Computed values

vacancy-compensated Fe-doped HfO2 (monoclinic, P21/c) with 18.8% Fe on cation sites and 4.69% vacancies on O sites (0 GPa, Hf26Fe6O61 quasirandom supercell, single configuration) was studied in DFT (LDA) (remark: not checked against measurements), where its energy relative to the polar orthorhombic Pca2_1 phase equals -57.7 meV per formula unit.